DFT results

Y₂PSb (space group P4/mmm)
functional: DFT-PBEsol
density of states N(E) averaged over approximately EF ± 0.2 eV: 0.112 states/eV per atom

TaNbN₂ (space group Pmma)
functional: DFT-r2SCAN
density of states N(E) averaged over approximately EF ± 0.2 eV: 0.168 states/eV per atom

V₃PdN (space group Pm-3m)
functional: DFT-HSE06
density of states N(E) averaged over approximately EF ± 0.2 eV: 0.632 states/eV per atom
isotropic shear modulus μ (Hill approximation): 44.32 GPa
modulus of elasticity (Hill average): 125.8 GPa
C11: 287.1 GPa
C12: 246.1 GPa
C44: 73.86 GPa

HfVNi₂Ge₄ (space group P4mm)
functional: DFT-HSE06
remark: doubtful: the cells may be in different spin or electronic states, so their differences needn't come from the stated change
density of states N(E) averaged over approximately EF ± 0.2 eV: 0.308 states/eV per atom

Mn₂Fe (space group C2/c)
functional: DFT-HSE06
density of states N(E) averaged over approximately EF ± 0.2 eV: 0.514 states/eV per atom

TiTaCuC (space group R3m)
functional: TM
density of states N(E) averaged over approximately EF ± 0.2 eV: 0.506 states/eV per atom
average vF: 2.484 10⁵ m/s

ZrCuIn (space group P6₃mc), at the lattice parameters of ZrAuIn
functional: r2SCAN+SOC
density of states N(E) averaged over approximately EF ± 0.2 eV: 0.281 states/eV per atom

TaMoRu₃Rh₃ (space group P-6m2)
functional: rev-vdW-DF2
density of states N(E) averaged over approximately EF ± 0.2 eV: 0.883 states/eV per atom

CaBi (space group P63/mmc)
functional: r2SCAN+SOC
density of states N(E) averaged over approximately EF ± 0.2 eV: 0.322 states/eV per atom
average vF: 7.619 10⁵ m/s

Zr₂TaVN₄ (space group P3m1)
functional: vdW-DF
remark: doubtful: the average over energy may be far from the value at the Fermi level itself, and can even change the other way
density of states N(E) averaged over approximately EF ± 0.2 eV: 0.437 states/eV per atom

Mg₂Cu (space group P6₃/mmc), at the lattice parameters of Mg₂Pd
functional: DFT-r2SCAN
density of states N(E) averaged over approximately EF ± 0.2 eV: 0.285 states/eV per atom
polarization-averaged intraband plasma energy: 7.283 eV
unscreened plasma energy in the basal plane: 7.454 eV
ωp ∥ c: 6.927 eV
(ρλ)_avg over directions: 10.61 10⁻¹⁶ Ω m²
ρλ figure of merit for basal-plane transport: 10.30 10⁻¹⁶ Ω m²

MoRu₃Al₂ (space group P4/mmm)
functional: HSE12s
density of states N(E) averaged over approximately EF ± 0.2 eV: 0.372 states/eV per atom
isotropic shear modulus μ (Hill approximation): 121.3 GPa
modulus of elasticity (Hill average): 313.9 GPa
C11: 366.2 GPa
C12: 203.9 GPa
C13: 176.1 GPa

Bi2N (space group I41/amd)
functional: WC
density of states N(E) averaged over approximately EF ± 0.2 eV: 0.373 states/eV per atom

Zr₂NbTiSi₄ (space group Pm)
functional: SCAN
density of states N(E) averaged over approximately EF ± 0.2 eV: 0.414 states/eV per atom

Ta₂Co₂Ir₃Rh (space group Fmmm)
functional: HLE17
density of states N(E) averaged over approximately EF ± 0.2 eV: 0.663 states/eV per atom

Gd₃ScO (space group Pm-3m), at 4.5 GPa
functional: AM05+U
remark: not the ground state
density of states N(E) averaged over approximately EF ± 0.2 eV: 0.860 states/eV per atom
degree of spin polarisation around EF: -16.60 %
max. atomic spin moment ms: 6.997 μB